{"compound": "amorphous Ta-Hf-Ge-O (cation ratio Ta:Hf:Ge = 41:33:26)", "method": "r²SCAN+rVV10", "remark": "a learned potential made the glass; this method failed its lab check; its conductivities tend to be low", "harmonic Allen-Feldman heat conductivity at 300 K [W/mK]": 0.646, "coefficient of thermal diffusivity at 300 K [mm²/s]": 0.290}
{"compound": "amorphous Si-Ti-Al-O (cation ratio Si:Ti:Al = 64:25:11)", "method": "r²SCAN+rVV10", "remark": "a learned potential made the glass; this method failed its lab check; its conductivities tend to be low", "harmonic Allen-Feldman heat conductivity at 300 K [W/mK]": 0.884, "coefficient of thermal diffusivity at 300 K [mm²/s]": 0.495}
{"compound": "amorphous Ge35Te34S31", "method": "r²SCAN+rVV10", "remark": "a learned potential made the glass; this method failed its lab check; its conductivities tend to be low", "harmonic Allen-Feldman heat conductivity at 300 K [W/mK]": 0.146, "coefficient of thermal diffusivity at 300 K [mm²/s]": 0.114}
{"compound": "amorphous Sb27Ge20Se53", "method": "r²SCAN+rVV10", "remark": "a learned potential made the glass; this method failed its lab check; its conductivities tend to be low", "harmonic Allen-Feldman heat conductivity at 300 K [W/mK]": 0.155, "coefficient of thermal diffusivity at 300 K [mm²/s]": 0.116}
{"compound": "amorphous As8Se87S5", "method": "r²SCAN+rVV10", "remark": "a learned potential made the glass; this method failed its lab check; its conductivities tend to be low", "harmonic Allen-Feldman heat conductivity at 300 K [W/mK]": 0.135, "coefficient of thermal diffusivity at 300 K [mm²/s]": 0.105}
{"compound": "amorphous Hf52Ti26Zr22 oxide", "method": "r²SCAN+rVV10", "remark": "a learned potential made the glass; this method failed its lab check; its conductivities tend to be low", "harmonic Allen-Feldman heat conductivity at 300 K [W/mK]": 0.900, "coefficient of thermal diffusivity at 300 K [mm²/s]": 0.350}
{"compound": "amorphous Si₂₇.₈La₇.₉Al₅.₈O₂₃.₄N₃₅.₁", "method": "r²SCAN+rVV10", "remark": "a learned potential made the glass; this method failed its lab check; its conductivities tend to be low", "harmonic Allen-Feldman heat conductivity at 300 K [W/mK]": 0.940, "coefficient of thermal diffusivity at 300 K [mm²/s]": 0.463}
{"compound": "amorphous Hf-Lu-O (cation ratio Hf:Lu = 64:36)", "method": "r²SCAN+rVV10", "remark": "a learned potential made the glass; this method failed its lab check; its conductivities tend to be low", "harmonic Allen-Feldman heat conductivity at 300 K [W/mK]": 0.801, "coefficient of thermal diffusivity at 300 K [mm²/s]": 0.320}
{"compound": "amorphous Zr-Ta-O (cation ratio Zr:Ta = 53:47)", "method": "r²SCAN+rVV10", "remark": "a learned potential made the glass; this method failed its lab check; its conductivities tend to be low", "harmonic Allen-Feldman heat conductivity at 300 K [W/mK]": 0.839, "coefficient of thermal diffusivity at 300 K [mm²/s]": 0.351}
{"compound": "amorphous Sn46In27Hf16Ga11 oxide", "method": "r²SCAN+rVV10", "remark": "a learned potential made the glass; this method failed its lab check; its conductivities tend to be low", "harmonic Allen-Feldman heat conductivity at 300 K [W/mK]": 0.799, "coefficient of thermal diffusivity at 300 K [mm²/s]": 0.322}
{"compound": "amorphous Bi50Pb50 oxide", "method": "r²SCAN+rVV10", "remark": "a learned potential made the glass; the cells have voids; this method failed its lab check; its conductivities tend to be low", "harmonic Allen-Feldman heat conductivity at 300 K [W/mK]": 0.345, "coefficient of thermal diffusivity at 300 K [mm²/s]": 0.198}
{"compound": "amorphous Si-Al-B-Ti-O (cation ratio Si:Al:B:Ti = 54:25:14:7)", "method": "r²SCAN+rVV10", "remark": "a learned potential made the glass; this method failed its lab check; its conductivities tend to be low", "harmonic Allen-Feldman heat conductivity at 300 K [W/mK]": 0.857, "coefficient of thermal diffusivity at 300 K [mm²/s]": 0.479}
{"compound": "amorphous SiB₀.₅C₃.₅₆₂N₁.₁₈₈ (density 2.788 g/cm³)", "method": "r²SCAN+rVV10", "remark": "a learned potential made the glass; the alloy has partly unmixed; this method failed its lab check; its conductivities tend to be low", "harmonic Allen-Feldman heat conductivity at 300 K [W/mK]": 1.58, "coefficient of thermal diffusivity at 300 K [mm²/s]": 0.766}
{"compound": "Si0.91Ti0.09Ox glass", "method": "r²SCAN+rVV10", "remark": "a learned potential made the glass; this method failed its lab check; its conductivities tend to be low", "harmonic Allen-Feldman heat conductivity at 300 K [W/mK]": 0.925, "coefficient of thermal diffusivity at 300 K [mm²/s]": 0.546}
{"compound": "amorphous Si50Y32Al18 oxide", "method": "r²SCAN+rVV10", "remark": "a learned potential made the glass; this method failed its lab check; its conductivities tend to be low", "harmonic Allen-Feldman heat conductivity at 300 K [W/mK]": 0.792, "coefficient of thermal diffusivity at 300 K [mm²/s]": 0.381}
{"compound": "amorphous tin-germanium-selenium (15 at.% Sn, 12 at.% Ge and 73 at.% Se)", "method": "r²SCAN+rVV10", "remark": "a learned potential made the glass; this method failed its lab check; its conductivities tend to be low", "harmonic Allen-Feldman heat conductivity at 300 K [W/mK]": 0.139, "coefficient of thermal diffusivity at 300 K [mm²/s]": 0.108}
{"compound": "amorphous Hf-La-O (cation ratio Hf:La = 59:41)", "method": "r²SCAN+rVV10", "remark": "a learned potential made the glass; this method failed its lab check; its conductivities tend to be low", "harmonic Allen-Feldman heat conductivity at 300 K [W/mK]": 0.773, "coefficient of thermal diffusivity at 300 K [mm²/s]": 0.331}
{"compound": "amorphous (Al₀.₆₇Y₀.₃₃)₂O₃", "method": "r²SCAN+rVV10", "remark": "a learned potential made the glass; this method failed its lab check; its conductivities tend to be low", "harmonic Allen-Feldman heat conductivity at 300 K [W/mK]": 1.05, "coefficient of thermal diffusivity at 300 K [mm²/s]": 0.443}
{"compound": "amorphous germanium-tellurium-selenium (8 at.% Ge, 78 at.% Te and 14 at.% Se)", "method": "r²SCAN+rVV10", "remark": "a learned potential made the glass; this method failed its lab check; its conductivities tend to be low", "harmonic Allen-Feldman heat conductivity at 300 K [W/mK]": 0.139, "coefficient of thermal diffusivity at 300 K [mm²/s]": 0.121}
{"compound": "amorphous Al-doped HfO₂ (17 cation % Al)", "method": "r²SCAN+rVV10", "remark": "a learned potential made the glass; this method failed its lab check; its conductivities tend to be low", "harmonic Allen-Feldman heat conductivity at 300 K [W/mK]": 0.870, "coefficient of thermal diffusivity at 300 K [mm²/s]": 0.338}
{"compound": "amorphous Al₁₇.₆Y₁₃.₄Hf₁₀.₉O₃₇.₈N₂₀.₃", "method": "r²SCAN+rVV10", "remark": "a learned potential made the glass; this method failed its lab check; its conductivities tend to be low", "harmonic Allen-Feldman heat conductivity at 300 K [W/mK]": 0.781, "coefficient of thermal diffusivity at 300 K [mm²/s]": 0.339}
{"compound": "amorphous IZO (In:Zn = 68:32)", "method": "r²SCAN+rVV10", "remark": "a learned potential made the glass; this method failed its lab check; its conductivities tend to be low", "harmonic Allen-Feldman heat conductivity at 300 K [W/mK]": 0.813, "coefficient of thermal diffusivity at 300 K [mm²/s]": 0.317}
{"compound": "amorphous Al65Si13Hf12Sr10 oxide", "method": "r²SCAN+rVV10", "remark": "a learned potential made the glass; this method failed its lab check; its conductivities tend to be low", "harmonic Allen-Feldman heat conductivity at 300 K [W/mK]": 0.957, "coefficient of thermal diffusivity at 300 K [mm²/s]": 0.425}
{"compound": "amorphous La-doped HfO₂ (15 cation % La)", "method": "r²SCAN+rVV10", "remark": "a learned potential made the glass; this method failed its lab check; its conductivities tend to be low", "harmonic Allen-Feldman heat conductivity at 300 K [W/mK]": 0.827, "coefficient of thermal diffusivity at 300 K [mm²/s]": 0.335}